According to B1WC, AlPS4 [I-4] (+0.5% biaxial strain in the (001) plane) has a theoretical smallest direct gap of 3.780 eV. According to DSH, monoclinic scandium tantalate [P21/c] has a theoretical smallest direct gap of 5.051 eV.